DFT results

KLiCdO2 in #14 by Pollmann-Büttner model on r²SCAN+rVV10, with the ions' screening => binding energy of the direct exciton with the ions' screening 0.1311 eV, radius of the direct exciton with the ions' screening 7.2 Å
rock salt thallium iodide by Pollmann-Büttner model on r²SCAN+rVV10, with the ions' screening => binding energy of the direct exciton with the ions' screening 0.0314 eV, radius of the direct exciton with the ions' screening 20.1 Å